| crystal | symmetry | method | remark | isotropic aggregate VS [km/s] | Debye temperature derived from elastic moduli [K] |
|---|---|---|---|---|---|
| CsKPdH6 | F-43m | PBEsol | - | 1.349 | 173.9 |
| HfSiGe5C7 | Cm | PET-OMAD-S (machine-learned potential) | - | 3.969 | 570.2 |
| Mn7As3P | Amm2 | PET-OMat-S (machine-learned potential) | - | 2.551 | 356.8 |
| LiAg3Cu2P2S8 | C2 | PET-OMat-S+D3(BJ) (machine-learned potential) | - | 2.069 | 261.0 |
| Ti4CrN5 | I4/mmm | PBEsol | not the ground state | 5.727 | 904.3 |
| Fe2PdPtTe8 | C2/m | SevenNet-0 (machine-learned potential) | - | 1.121 | 130.0 |
| CdInGaSiAs4 | I-4 | r2SCAN | - | 2.632 | 299.4 |
| Cu4ZnCoPb2Se8 | Amm2 | MACE-MPA-0 (machine-learned potential) | - | 1.382 | 160.6 |